compound, case, theory, surface formation energy [J/m2], experimental value
fcc elemental silver, (1 0 0) facet, r²SCAN+rVV10, 1.28, Ag (Fm-3m): mean surface energy 1.14 J/m² (crystal-vapor)